Computed values

crystal, case, method, remark, result
"Ge–N bond-breaking step in wet etching of surface-oxidized germanium nitride by aqueous H2O2 (GeF3-NH2 cluster, no O–O scission)", "plus 3 explicit H2O, etchant conc. 1 M, proceeding associatively", LC-ωPBE-D3(BJ)/SMD//B3LYP-D4, "this method missed its lab check; no saddle was found, so a constrained structure stands in for it", "Gibbs energy of the first transition state relative to the separated reactants (Ge-O forms, 25 °C) 34.1 kJ/mol"
aqueous-phase scission of the silicon–germanium bond in Si(GeH3)(OH)F-GeH3 (a molecular model for SiGe) by the F⁻ ion, "plus 3 explicit H2O, etchant conc. 1 M, proceeding associatively", PBE0-D3(BJ)/SMD//B3LYP-D4, "this method missed its lab check; in ωB97M-V/SMD it lies below a neighboring minimum, so is no barrier from that side", "Gibbs energy of the first transition state relative to the separated reactants (Si-F forms, 25 °C) 24.6 kJ/mol"